Q: What does HSE06 give for the (110) surface of MnFe2PtNi2 (P4mm) (3.7 Å film) (remark: not the ground state; doubtful)?
A: The work function is 4.58 eV.

Q: What does r²SCAN give for Cd substituting for In in Zr2InAl (I-4m2) (20% Cd)?
A: The density of states within about 0.4 eV of the Fermi level is 0.641 states/eV per atom.

Q: What does r²SCAN give for the (1 1 0) MgY₃Pd₂CuAl₂ surface (Amm2) (5.7-Å-thick slab)?
A: The calculated band gap is 0.00 eV.

Task: estimate the GGA-PBEsol result for a neutral Lu vacancy in LaLuAl2O6 (Imm2) (40-atom cell).
Answer: net spin moment of the cell 2.998 μB and largest spin moment on one atom 0.247 μB

Q: What does HSE06 give for the (112̄0) Ti₄SnBiN₂ surface (P6̄m2) (8.0-Å-thick slab)?
A: The density of states within about 0.2 eV of the Fermi level is 0.398 states/eV per atom.

Q: What does r²SCAN+D3(BJ) give for a sheet of VSn2S5Se (Cm) (1 layer) (remark: doubtful)?
A: The electron affinity is 6.21 eV.

Task: estimate the r²SCAN result for an Al dopant on a Si site in Fe₅Si (P3̄m1) (1-in-6 replacement) (remark: doubtful: it includes the strain energy of another functional's geometry).
Answer: substitution energy 0.12 eV

Task: estimate the GGA-PBEsol result for CaAg₄P₂ (Cmmm).
Answer: bulk modulus 96 GPa

Q: What does r²SCAN+rVV10 give for a Pt dopant on a Zn site in ilmenite-type ZnSiO₃ (R3̄) (x_Pt = 12.5%)?
A: The calculated widest gap near the Fermi level is 1.876 eV and the calculated gap between filled and empty levels is 1.876 eV.

Task: estimate the r²SCAN+SOC result for the (112̄0) Cs₃K₂AuAs₂ surface (R3̄m) (8.9-Å-thick slab) (remark: doubtful: it includes the strain energy of another functional's geometry).
Answer: surface energy 0.36 J/m2

Task: estimate the r²SCAN result for a neutral As interstitial in Ga5As4Sb (I-4) (40-atom cell).
Answer: largest shift of a host atom 1.038 Å

Q: What does r²SCAN give for neutral antisite Ge on the Ga sublattice in ZnGa₂GeO₆ (P3̄m1) (supercell size: 40 atoms, reference: pure elements)?
A: The defect formation energy is 1.98 eV.

Task: estimate the HSE06 result for the (0 1 0) ordered In₀.₂Ga₀.₈As surface (Cm) (8.1-Å-thick slab).
Answer: mean distance to the nearest neighbour 2.459 Å, distance between the film's outermost nuclei 6.859 Å and shortest distance between two atoms 2.422 Å

Q: What does r²SCAN give for a Te dopant on a Sb site (site 4 of 6) in In₅GaSb₆ (Cm) (1-in-18 replacement)?
A: The lattice constant a is 15.21 Å, the lattice constant b is 4.623 Å, the lattice constant c is 13.02 Å, the mean distance from the doped site to its 4 nearest neighbours is 2.943 Å and the change in volume per atom is 0.898 %.

Task: estimate the r²SCAN result for Mg₂LaAu₄Zn (R3̄m).
Answer: lattice constant a 4.529 Å, lattice constant c 27.18 Å, density 10.73 g/cm³, mean distance to the nearest neighbour 2.795 Å and shortest distance between two atoms 2.712 Å

Q: What does r²SCAN+SOC give for the (101) surface of AuAgIn4 (P4/mmm) (11.3 Å film)?
A: The density of states within about 0.2 eV of the Fermi level is 0.453 states/eV per atom.

Task: estimate the r²SCAN result for the (0001) TaRu₃ surface (R3̄m) (8.8-Å-thick slab).
Answer: density of states within about 0.2 eV of the Fermi level 0.854 states/eV per atom

Q: What does vdW-DF-cx give for the (001) surface of CaLa2Zn (Immm) (12.3 Å film)?
A: The work function is 1.59 eV.

Q: What does PET-OMat-S (machine-learned potential) give for Mn6Fe3Co2Ge (Cmmm)?
A: The shear modulus (Hill average) is 84.26 GPa, the Young's modulus (Hill average) is 207.9 GPa, the highest zone-centre vibration of the computed cell is 303.2 cm⁻¹, the energy of mixing from Mn6Co5Ge and Mn6Fe5Ge in the Cmmm structure is -1.934 meV/atom, the Poisson's ratio (Hill average) is 0.234 and the longitudinal speed of sound in a polycrystal is 5.465 km/s.

Q: What does r²SCAN give for CaPdO₃ (P6₃22)?
A: The lattice constant a is 5.437 Å and the lattice constant c is 5.322 Å.

Q: What does r²SCAN give for the (1 0 0) In₂AlSb₃ surface (Cmc2₁) (8.9-Å-thick slab)?
A: The density of states within about 0.2 eV of the Fermi level is 0.341 states/eV per atom.

Q: What does GGA-PBEsol give for a Pb dopant on a Ti site in Ti₂Te (I4/mmm) (1-in-18 replacement)?
A: The density of states within about 0.4 eV of the Fermi level is 0.939 states/eV per atom.

Q: What does GGA-PBEsol give for a neutral S vacancy defect in Ti₄InN₂S (P6̄m2) (supercell size: 32 atoms, reference: pure elements)?
A: The defect formation energy is 3.43 eV.

Task: estimate the GGA-PBEsol result for neutral antisite Mg on the Pd sublattice in MgPtPdAg (Pmmm) (supercell size: 32 atoms, reference: pure elements).
Answer: defect formation energy -0.63 eV

Q: What does r²SCAN give for a vanadium dopant on a Ti site (next to 8 Al, 1 Ta and 3 Ti) in Ti₅TaAl₆ (Cmmm) (1-in-15 replacement)?
A: The lattice constant a is 5.606 Å, the lattice constant b is 8.140 Å, the lattice constant c is 8.417 Å, the mean distance from the doped site to its 12 nearest neighbours is 2.801 Å and the change in volume per atom is -0.721 %.

Task: estimate the HSE06 result for a Pb dopant on a Li site in RbLiMoO₄ (Cc) (1-in-4 replacement).
Answer: mean distance from the doped site to its 4 nearest neighbours 2.375 Å and change in volume per atom 5.452 %

Task: estimate the HSE06@PBE result for orthorhombic CaCl₂ (Pnnm).
Answer: calculated widest gap near the Fermi level 7.128 eV and calculated gap between filled and empty levels 7.128 eV
As measured, it has a band gap of 10.5 eV (single crystal, XPS and quantum yield).

Q: What does HSE06+D3(BJ) give for a vanadium dopant on a W site (site 2 of 3) in W₃ReS₂Se₆ (Pm) (1-in-6 replacement)?
A: The density of states within about 0.4 eV of the Fermi level is 0.176 states/eV per atom.

Task: estimate the HSE06 result for a neutral O vacancy defect in Ti₃InO (Cmcm) (supercell size: 30 atoms, reference: pure elements) (remark: doubtful: it includes the strain energy of another functional's geometry).
Answer: defect formation energy 5.92 eV

Q: What does GAM give for a neutral Ba vacancy (site 1 of 2) in Ba3Sc2HfO9 (P-3m1) (30-atom cell, from the pure elements)?
A: The defect formation energy is 8.23 eV.

Task: estimate the HSE06 result for a neutral Pt vacancy defect in Pt₆Ga₈Si (R3̄) (supercell of 30 atoms).
Answer: density of states within about 0.4 eV of the Fermi level 0.218 states/eV per atom

Q: What does PET-OMat-S (machine-learned potential) give for NaHgPS₄ (I4̄) (remark: doubtful: the cell is unstable against strain in DFT)?
A: The elastic constant C11 is 31.58 GPa, the elastic constant C12 is 17.41 GPa, the elastic constant C13 is 20.18 GPa, the elastic constant C33 is 24.63 GPa and the elastic constant C44 is -0.96 GPa.